r2SCAN+rVV10 predicts that orthorhombic TlIO3 (Pnma, orthorhombic) has a formation energy of -0.60 eV/atom. Experiment gives TlIO3 (phase not stated) a formation enthalpy of -63.9 kcal/mol (single crystal, 298 K).